Simulation summary

RPBE//rev-vdW-DF2 run on reaction HfCl4(g) + 3 SiH3CH3(g) → HfSi(s) + 2 SiCl2(g) + 3 H2(g) + 3 CH4(g) (remark: this method missed its lab check, putting depositions too far uphill) finished: reaction energy (electronic) = 2.84 eV, reaction Gibbs energy at 200 °C with all gaseous species at partial pressures of 1 bar = 0.62 eV, reaction Gibbs energy at 300 °C with all gaseous species at partial pressures of 1 bar = 0.17 eV, reaction Gibbs energy at 400 °C with all gaseous species at partial pressures of 1 bar = -0.28 eV
optB88-vdW//rev-vdW-DF2 run on reaction 1/2 [Cu(iPr-amd)]2(g) + 1/4 O2(g) → Cu(s) + CH3CH(CH3)NC(CH3)NC(CH3)CH3(g) + 1/2 H2O(g), iPr-amd: N,N'-diisopropylacetamidinate (remark: this method missed its lab check, putting depositions too far uphill) finished: reaction energy (electronic) = -0.64 eV, reaction Gibbs energy at 200 °C with all gaseous species at partial pressures of 1 bar = -1.45 eV, reaction Gibbs energy at 300 °C with all gaseous species at partial pressures of 1 bar = -1.61 eV, reaction Gibbs energy at 400 °C with all gaseous species at partial pressures of 1 bar = -1.77 eV
optB88-vdW//rev-vdW-DF2 run on reaction Pt(MeCp)(CH3)3(g) + 9 (CH3)2NNH2(g) → Pt(s) + 9 CH3NCH2(g) + 9 HCN(g) + 17 H2(g) (remark: this method missed its lab check, putting depositions too far uphill) finished: reaction energy (electronic) = 15.17 eV, reaction Gibbs energy at 200 °C with all gaseous species at partial pressures of 1 bar = -6.42 eV, reaction Gibbs energy at 300 °C with all gaseous species at partial pressures of 1 bar = -9.93 eV, reaction Gibbs energy at 400 °C with all gaseous species at partial pressures of 1 bar = -13.50 eV
r2SCAN+rVV10//rev-vdW-DF2 run on reaction Ni(iPr-dad)2(g) + 12 NH3(g) → Ni(s) + 16 HCN(g) + 26 H2(g), iPr-dad: 1,4-diisopropyl-1,4-diazabutadiene (remark: this method missed its lab check, putting depositions too far uphill) finished: reaction energy (electronic) = 39.49 eV, reaction Gibbs energy at 200 °C with all gaseous species at partial pressures of 1 bar = 14.15 eV, reaction Gibbs energy at 300 °C with all gaseous species at partial pressures of 1 bar = 10.17 eV, reaction Gibbs energy at 400 °C with all gaseous species at partial pressures of 1 bar = 6.14 eV